Formula  Symmetry  System  experimental value  Method  Remark  Ionisation energy [eV]
LaPtI  -  ultrathin sheet  -  LDA  -  5.43
cubic HgF2  -  (110) surface, film 3.9 angstroms in thickness  -  vdW-DF  -  7.84
ZrPtSSe3  Cm, No. 8  ultrathin sheet, 2L  -  sX-LDA  doubtful  5.70
GaAs  P42/mnm, No. 136  (100) surface, film 10.4 angstroms in thickness  GaAs (F-43m): ionisation energy 5.4 eV (single crystal, (100) face, 298 K, photoemission yield spectroscopy)  r²SCAN  -  5.27
AgGaO2  Pna21, No. 33  (100) surface, film 8.2 angstroms in thickness  -  r2SCAN+rVV10  -  5.73
ordered Mg0.25Zn0.75Te  P3m1, No. 156  (11-20) surface, film 8.7 angstroms in thickness  -  LDA  -  5.70
PdNiF6  R-3, No. 148  (11-20) surface, film 4.9 angstroms in thickness  -  r2SCAN+rVV10  -  9.07
NaBeP  P4/nmm, No. 129  (100) surface, film 11.2 angstroms in thickness  -  r2SCAN+D4  -  3.76
FrPbSb  C2/m, No. 12  (110) surface, film 8.6 angstroms in thickness  -  r2SCAN+SOC  -  3.61
CsBH4  F-43m, No. 216  (001) surface, film 3.6 angstroms in thickness  -  GGA-PBEsol  -  6.23
BaVF6  R-3m, No. 166  (11-20) surface, film 11.1 angstroms in thickness  -  r2SCAN+rVV10  -  6.19
Hf3Zr2S9Te  -  sheet  -  r²SCAN  -  5.53
ZrTiTe3  P21/m, No. 11  (010) surface, film 7.6 angstroms in thickness  -  HSE  -  4.84
Mg2C  Fm-3m, No. 225  (110) surface, film 15.3 angstroms in thickness  -  r²SCAN  -  4.08
ordered HgSe0.5Te0.5  Pmn21, No. 31  (100) surface, film 6.7 angstroms in thickness  -  HSE  -  5.55
CsTl2NbTe4  I-42m, No. 121  (100) surface, film 16.4 angstroms in thickness  -  GGA-PBEsol  -  5.20